Computed values

Formula & System & Functional & d$_{min}$(F_ads-Mo_surf) [Å] \\
\hline
XeF$_{2}$ on clean Mo(110) & coverage 0.89 per nm², reacted: split into Xe (on Mo) and 2 × F (on Mo), 2 Xe-F bonds opened & vdW-DF2 & 2.18 \\